Simulation summary

## ZrSe2 in P-3m1, interstitial Cd
a hydrogen-like model (on r2SCAN+rVV10's band mass) results
remark: a hydrogen-like estimate
defect's donor level, below the conduction-band bottom: 0.01 eV
defect's deepest level, from the nearer band edge: 0.03 eV

## ordered Cd0.8Zn0.2S in R3m, Bi dopant on a S site
r2SCAN, against HSE06's band edges results
defect's donor level, below the conduction-band bottom: 1.35 eV
defect's acceptor level, above the valence-band top: 1.53 eV
defect's deepest level, from the nearer band edge: 0.84 eV
peak of the defect's emission: 1.13 eV
defect's classical barrier to capture: 0.79 eV

## orthorhombic CaGeO3 perovskite, interstitial O
r2SCAN, against HSE06's band edges results
defect's donor level, below the conduction-band bottom: 2.88 eV
defect's acceptor level, above the valence-band top: 3.75 eV
defect's deepest level, from the nearer band edge: 1.00 eV

## InAl3As4 in P-43m, Co on Al's site
r2SCAN, against HSE06's band edges results
defect's donor level, below the conduction-band bottom: 1.95 eV
defect's acceptor level, above the valence-band top: 0.54 eV
defect's deepest level, from the nearer band edge: 0.54 eV
peak of the defect's emission: 1.43 eV
defect's classical barrier to capture: 2.39 eV